Calculated properties

crystal  space group  functional  remark  highest Γ-point phonon frequency [cm⁻¹]
BaSrTe2O6  R-3, No. 148  DFT (PBEsol)  without LO-TO splitting  698